{"compound": "Mg3Zn3S4Te2", "space_group": "P3m1", "system": "arsenic substituting for sulfur (site 2 of 4), on 1 of 12 sublattice sites", "method": "DFT (PBEsol)", "remark": "doubtful", "net spin moment of the cell [μB]": 0.361, "largest spin moment on one atom [μB]": 0.061}